Computed values

Compound  Space group  Theory  Result
tetragonal sodium aluminum tin sulfide NaAlSnS4  I-4  DFT-r2SCAN  ρ 2.74 g/cm³; ΔE vs. competing phases 32 meV atom⁻¹; E_coh 3.81 eV/atom
AlPaO4  I41/amd  DFT-r2SCAN  formation energy from the elements -3.6 eV/atom